C<sub>16</sub>H<sub>18</sub>OS [P-1] by r2SCAN+rVV10 → principal EFG component V<sub>zz</sub> at the O site -15.3 ×10²¹ V/m², EFG asymmetry parameter η at the O site 0.14, unsigned quadrupole coupling constant (QCC) of O 9.46 MHz, highest ν<sub>NQR</sub>(O) 2.83 MHz, principal EFG component V<sub>zz</sub> at the S site -18.4 ×10²¹ V/m², EFG asymmetry parameter η at the S site 0.99
Al2 Ba1 Cu2 Ga1 [Cmcm] by DFT (r2SCAN) → principal EFG component V<sub>zz</sub> at the Al site 2.27 ×10²¹ V/m², EFG asymmetry parameter η at the Al site 0.63, unsigned quadrupole coupling constant (QCC) of Al 8.03 MHz, highest ν<sub>NQR</sub>(Al) 2.26 MHz
FeCu6Zn5 [Cmmm] by DFT (r2SCAN) → principal EFG component V<sub>zz</sub> at the Fe site 2.45 ×10²¹ V/m², EFG asymmetry parameter η at the Fe site 0.30
As1 Fr1 Rb2 [Cmcm] by r2SCAN+rVV10 → principal EFG component V<sub>zz</sub> at the Fr site 32.4 ×10²¹ V/m², EFG asymmetry parameter η at the Fr site 0.50, principal EFG component V<sub>zz</sub> at the Rb site 7.92 ×10²¹ V/m², EFG asymmetry parameter η at the Rb site 0.08, unsigned quadrupole coupling constant (QCC) of Rb 25.6 MHz, highest ν<sub>NQR</sub>(Rb) 12.8 MHz
Co1 Ga8 Lu2 [P4/mmm] by DFT (r2SCAN) → principal EFG component V<sub>zz</sub> at the Lu site -0.97 ×10²¹ V/m², EFG asymmetry parameter η at the Lu site 0.00, unsigned quadrupole coupling constant (QCC) of Lu 81.7 MHz, highest ν<sub>NQR</sub>(Lu) 17.5 MHz
TbZrSb [I4/mmm] by r2SCAN+rVV10 → principal EFG component V<sub>zz</sub> at the Zr site -1.20 ×10²¹ V/m², EFG asymmetry parameter η at the Zr site 0.06, unsigned quadrupole coupling constant (QCC) of Zr 5.12 MHz, highest ν<sub>NQR</sub>(Zr) 1.54 MHz, principal EFG component V<sub>zz</sub> at the Sb site 2.19 ×10²¹ V/m², EFG asymmetry parameter η at the Sb site 0.00
Hf1 Mg1 O6 Y2 [R3] by DFT (r2SCAN) → principal EFG component V<sub>zz</sub> at the Mg site 0.48 ×10²¹ V/m², EFG asymmetry parameter η at the Mg site 0.00, unsigned quadrupole coupling constant (QCC) of Mg 2.29 MHz, highest ν<sub>NQR</sub>(Mg) 0.687 MHz, principal EFG component V<sub>zz</sub> at the Hf site 8.10 ×10²¹ V/m², EFG asymmetry parameter η at the Hf site 0.00
Ge6 Mn6 Y1 [P6/mmm] by DFT (r2SCAN) → principal EFG component V<sub>zz</sub> at the Y site -1.04 ×10²¹ V/m², EFG asymmetry parameter η at the Y site 0.00, principal EFG component V<sub>zz</sub> at the Mn site -4.20 ×10²¹ V/m², EFG asymmetry parameter η at the Mn site 0.71, unsigned quadrupole coupling constant (QCC) of Mn 33.5 MHz, highest ν<sub>NQR</sub>(Mn) 9.30 MHz